{"formula": "surface reaction MoO2(C2H4)I_ads → MoO2I_ads + C2H4_ads over Mo(110)", "xc": "rev-vdW-DF2", "remark": "this method missed its lab check", "ETS − EIS, with the adsorbed reactant as initial state [eV]": 0.66}
{"formula": "surface reaction CHCHCHCCHO_ads → CCHCHCCHO_ads + H_ads on single-crystal Ir(111)", "xc": "RPBE//rev-vdW-DF2", "ETS − EIS, with the adsorbed reactant as initial state [eV]": 0.53}
{"formula": "elementary step CCHCHCHCHC* → 2CHCHC* on the Ru(10-15) surface", "xc": "rev-vdW-DF2", "remark": "this method missed its lab check", "ETS − EIS, with the adsorbed reactant as initial state [eV]": 0.71}
{"formula": "I transfer to the surface, SiIOC(CH3)(CHC(CH3)(O))* → SiOC(CH3)(CHC(CH3)(O))* + I*, on Si-terminated CoSi2(111)", "xc": "RPBE//rev-vdW-DF2", "ETS − EIS, with the adsorbed reactant as initial state [eV]": 0.65}
{"formula": "CH3CHCH* → CH2CHCH* + H* on N/Ti-terminated TiN(100)", "xc": "rev-vdW-DF2", "remark": "this method missed its lab check", "ETS − EIS, with the adsorbed reactant as initial state [eV]": 1.32}
{"formula": "SiCH3(ads) → CH3(ads) + Si(ads) on Al-terminated θ-phase CuAl2(001)", "xc": "RPBE//rev-vdW-DF2", "ETS − EIS, with the adsorbed reactant as initial state [eV]": 0.98}
{"formula": "surface reaction Rh(C2H4)F5_ads → RhF5_ads + C2H4_ads over Rh(111)", "xc": "optB88-vdW//rev-vdW-DF2", "remark": "the same calculation in rev-vdW-DF2 missed its lab check", "ETS − EIS, with the adsorbed reactant as initial state [eV]": 1.41}
{"formula": "F atom transfer from adsorbed PF3 to the Si-terminated (112) surface of tetragonal MoSi2, leaving PF2*", "xc": "r2SCAN+rVV10//rev-vdW-DF2", "remark": "the same calculation in rev-vdW-DF2 missed its lab check", "ETS − EIS, with the adsorbed reactant as initial state [eV]": 0.08, "energy of the activated complex relative to the reactant in the gas phase [eV]": -0.52}
{"formula": "reaction Al(CH3)(Cp)* → Al(CH3)* + (Cp)* on Al-terminated Al3Ti(110)", "xc": "RPBE//rev-vdW-DF2", "ETS − EIS, with the adsorbed reactant as initial state [eV]": 0.22}
{"formula": "reaction Ni(iPr-amd)* → Ni(CH3CH(CH2)NC(CH3)NCH(CH3)CH3)* + H* on Al/Ni-terminated NiAl(110)", "case": "iPr-amd: N,N'-diisopropylacetamidinate", "xc": "rev-vdW-DF2", "remark": "this method missed its lab check; the barrier may be too low, as DFT didn't follow the whole path", "ETS − EIS, with the adsorbed reactant as initial state [eV]": 0.75}
{"formula": "reaction Mo((CH3)3CNH)((CH3)3CN)(NH)* → Mo((CH3)3CNH2)((CH3)3CN)N* on Mo/N-terminated β-Mo2N(001)", "xc": "RPBE//rev-vdW-DF2", "ETS − EIS, with the adsorbed reactant as initial state [eV]": 2.09}
{"formula": "the reaction C6H6* → cyclo[CCHCHCHCHCH]* + H* on W(110)", "xc": "rev-vdW-DF2", "remark": "this method missed its lab check", "ETS − EIS, with the adsorbed reactant as initial state [eV]": 0.84, "energy of the activated complex relative to the reactant in the gas phase [eV]": -1.69}
{"formula": "rearrangement of Hf(NH2)I4* into Hf(HI)(NH)I3* on the Hf/N termination of HfN(100)", "xc": "RPBE//rev-vdW-DF2", "remark": "the program warned about an electronic state", "ETS − EIS, with the adsorbed reactant as initial state [eV]": 1.53}
{"formula": "reaction cyclo[CCHCHCHCHCH]* → CHCHCHCHCHC* on Si-terminated C49-TiSi2(021) (axes a < c < b)", "xc": "optB88-vdW//rev-vdW-DF2", "remark": "the same calculation in rev-vdW-DF2 missed its lab check", "ETS − EIS, with the adsorbed reactant as initial state [eV]": 1.26}
{"formula": "reaction cyclo[CCHCHCHCH]* → cyclo[CCCHCHCH]* + H* on Ni/Si-terminated NiSi(111) precovered with 13.0 Si per nm²", "case": "surface cell area 1.16 nm²", "xc": "optB88-vdW//rev-vdW-DF2", "remark": "the same calculation in rev-vdW-DF2 missed its lab check on clean surfaces' barriers", "ETS − EIS, with the adsorbed reactant as initial state [eV]": 1.18, "activation energy of the reverse reaction from the separately adsorbed products [eV]": 1.70, "ETS(covered) − ETS(clean), both relative to the gas phase [eV]": 0.44}
{"formula": "AlH(CH3)2Br* → AlH(CH3)Br* + CH3* step on the Al-terminated (110) facet of γ-TiAl", "xc": "r2SCAN+rVV10//rev-vdW-DF2", "remark": "the same calculation in rev-vdW-DF2 missed its lab check; a bond is so stretched that an adsorbate may be little more than its pieces; the slab's lower magnetic state isn't used; further bonds break past the saddle", "ETS − EIS, with the adsorbed reactant as initial state [eV]": 0.40}